Simulation summary

Task: estimate the r²SCAN result for cubic RuHfTe [#216].
Answer: shortest Hf–Ru bond length 2.71 angstrom and shortest Ru–Te bond length 2.71 angstrom

Task: estimate the r²SCAN result for Nb5VIr2 [P-4m2].
Answer: bulk modulus B0 235 GPa

Task: estimate the r²SCAN result for tetragonal CuSr2O2F2 [#139].
Answer: m*_DOS (electrons) 2.8 m0, 300 K effective density of conduction-band states NC 1.1e+20 cm^-3, energy offset of the next same-spin conduction band 3.99 eV, hole effective mass mp* 0.52 m0, hole DOS effective mass 2.8 m0 and effective density of states in the valence band at 300 K 1.2e+20 cm^-3

Q: What does r²SCAN give for orthorhombic Zn6AuIr5 [#71]?
A: The reflectivity at 450 nm is 52 %, the reflectivity at 550 nm is 53 %, the reflectivity at 633 nm is 54 % and the reflectivity at 650 nm is 53 %.